Simulation summary

1. clean AlN(10-10), reaction Ga (adatom) + Al (top layer) → Ga (top layer) + Al (adatom) (incorporation of an adatom), 1.23 nm² cell: r2SCAN+rVV10 (remark: not checked against measurements) energy change on incorporation (negative if favorable) 1.51 eV
2. clean Si(001)-2×1, with its top layer of Sb, reaction C (adatom) + Sb (top layer) → C (top layer) + Sb (adatom) (incorporation of an adatom), 2.36 nm² cell: HSE06-D3(BJ)//r2SCAN+rVV10 (remark: not checked against measurements; a structure isn't fully relaxed; includes a rearrangement of the surface) energy change on incorporation (negative if favorable) -2.06 eV
3. InP(110) (clean surface), reaction Al (adatom) + In (top layer) → Al (top layer) + In (adatom) (incorporation of an adatom), 1.47 nm² cell: RPBE//r2SCAN+rVV10 (remark: not checked against measurements) incorporation energy (negative if favourable) -1.13 eV
4. clean (112̄0) face of InN, reaction Mg (adatom) + In (top layer) → Mg (top layer) + In (adatom) (incorporation of an adatom), 1.40 nm² cell: HSE06-D3(BJ)//r2SCAN+rVV10 (remark: not checked against measurements) energy change on incorporation (negative if favorable) -1.24 eV
5. adsorbate-free Si(001)-(2×1) strained biaxially by +1.5% in the surface plane, reaction N (adatom) + Si (top layer) → N (top layer) + Si (adatom) (incorporation of an adatom), 2.44 nm² cell: rev-vdW-DF2//r2SCAN+rVV10 (remark: not checked against measurements; a bare dimer is flat rather than buckled in some state; on this stretched face a flat dimer may be lower) energy change on incorporation (negative if favorable) 0.12 eV
6. clean Si(001)-2×1, with its top layer of Ge, reaction N (adatom) + Ge (top layer) → N (top layer) + Ge (adatom) (incorporation of an adatom), 2.36 nm² cell: HSE06-D3(BJ)//r2SCAN+rVV10 (remark: not checked against measurements) incorporation energy (negative if favourable) -1.23 eV
7. clean Si(001)-2×1, strained by −1.5% in its plane, reaction Pb (adatom) + Si (top layer) → Pb (top layer) + Si (adatom) (incorporation of an adatom), 2.29 nm² cell: r2SCAN+rVV10 (remark: not checked against measurements) energy change on incorporation (negative if favorable) 0.37 eV
8. clean Si(001)-2×1, strained by −1.5% in its plane, reaction Te (adatom) + Si (top layer) → Te (top layer) + Si (adatom) (incorporation of an adatom), 2.29 nm² cell: rev-vdW-DF2//r2SCAN+rVV10 (remark: not checked against measurements) energy change on incorporation (negative if favorable) 0.25 eV
9. clean (101̄0) face of GaN, reaction Zn (adatom) + Ga (top layer) → Zn (top layer) + Ga (adatom) (incorporation of an adatom), 1.32 nm² cell: ωB97M-V//r2SCAN+rVV10 (remark: not checked against measurements) energy change on incorporation (negative if favorable) -0.31 eV
10. clean (112̄0) face of GaN, reaction Mg (adatom) + Ga (top layer) → Mg (top layer) + Ga (adatom) (incorporation of an adatom), 1.14 nm² cell: ωB97M-V//r2SCAN+rVV10 (remark: not checked against measurements) energy change on incorporation (negative if favorable) -0.83 eV
11. InP(110) (clean surface), reaction Ga (adatom) + In (top layer) → Ga (top layer) + In (adatom) (incorporation of an adatom), 1.47 nm² cell: r2SCAN+rVV10 (remark: not checked against measurements) incorporation energy (negative if favourable) -0.63 eV
12. clean (110) face of GaAs, reaction Si (adatom) + Ga (top layer) → Si (top layer) + Ga (adatom) (incorporation of an adatom), 1.35 nm² cell: HSE06-D3(BJ)//r2SCAN+rVV10 (remark: not checked against measurements) energy change on incorporation (negative if favorable) -0.82 eV
13. clean (112̄0) face of InN, reaction Zn (adatom) + In (top layer) → Zn (top layer) + In (adatom) (incorporation of an adatom), 1.40 nm² cell: RPBE//r2SCAN+rVV10 (remark: not checked against measurements) energy change on incorporation (negative if favorable) -0.45 eV
14. clean (112̄0) face of InN, reaction Si (adatom) + In (top layer) → Si (top layer) + In (adatom) (incorporation of an adatom), 1.40 nm² cell: HSE06-D3(BJ)//r2SCAN+rVV10 (remark: not checked against measurements; includes a rearrangement of the surface) energy change on incorporation (negative if favorable) -3.27 eV
15. clean Si(001)-(2×1) surface, reaction Al (adatom) + Si (top layer) → Al (top layer) + Si (adatom) (incorporation of an adatom), 2.36 nm² cell: r2SCAN+rVV10 (remark: not checked against measurements) energy change on incorporation (negative if favorable) -0.10 eV
16. clean (110) face of AlAs, reaction Si (adatom) + Al (top layer) → Si (top layer) + Al (adatom) (incorporation of an adatom), 1.36 nm² cell: HSE06-D3(BJ)//r2SCAN+rVV10 (remark: not checked against measurements) energy change on incorporation (negative if favorable) 0.00 eV
17. clean Si(001)-2×1, strained by +3.0% in its plane, reaction Ga (adatom) + Si (top layer) → Ga (top layer) + Si (adatom) (incorporation of an adatom), 2.51 nm² cell: RPBE//r2SCAN+rVV10 (remark: not checked against measurements; a bare dimer is flat rather than buckled in some state; includes a rearrangement of the surface; its electronic state is in doubt; on this stretched face a flat dimer may be lower) energy change on incorporation (negative if favorable) 0.32 eV
18. clean Sb-terminated Si(001)-(2×1), reaction Bi (adatom) + Sb (top layer) → Bi (top layer) + Sb (adatom) (incorporation of an adatom), 2.36 nm² cell: RPBE//r2SCAN+rVV10 (remark: not checked against measurements; includes a rearrangement of the surface) energy change on incorporation (negative if favorable) 0.22 eV
19. clean AlN(11-20), reaction In (adatom) + Al (top layer) → In (top layer) + Al (adatom) (incorporation of an adatom), 1.07 nm² cell: r2SCAN+rVV10 (remark: not checked against measurements) energy change on incorporation (negative if favorable) 2.72 eV
20. adsorbate-free Si(001)-(2×1) strained biaxially by −1.5% in the surface plane, reaction As (adatom) + Si (top layer) → As (top layer) + Si (adatom) (incorporation of an adatom), 2.29 nm² cell: RPBE//r2SCAN+rVV10 (remark: not checked against measurements) energy change on incorporation (negative if favorable) -0.36 eV
21. clean AlN(11-20), reaction Zn (adatom) + Al (top layer) → Zn (top layer) + Al (adatom) (incorporation of an adatom), 1.07 nm² cell: rev-vdW-DF2//r2SCAN+rVV10 (remark: not checked against measurements) energy change on incorporation (negative if favorable) 1.90 eV
22. adsorbate-free Si(001)-(2×1) strained biaxially by −3.0% in the surface plane, reaction Sn (adatom) + Si (top layer) → Sn (top layer) + Si (adatom) (incorporation of an adatom), 2.22 nm² cell: r2SCAN+rVV10 (remark: not checked against measurements) energy change on incorporation (negative if favorable) 0.25 eV
23. clean Si(001)-2×1, strained by −3.0% in its plane, reaction Sb (adatom) + Si (top layer) → Sb (top layer) + Si (adatom) (incorporation of an adatom), 2.22 nm² cell: HSE06-D3(BJ)//r2SCAN+rVV10 (remark: not checked against measurements) incorporation energy (negative if favourable) -0.33 eV
24. clean Si(001)-2×1, strained by −3.0% in its plane, reaction In (adatom) + Si (top layer) → In (top layer) + Si (adatom) (incorporation of an adatom), 2.22 nm² cell: HSE06-D3(BJ)//r2SCAN+rVV10 (remark: not checked against measurements; includes a rearrangement of the surface) energy change on incorporation (negative if favorable) 0.97 eV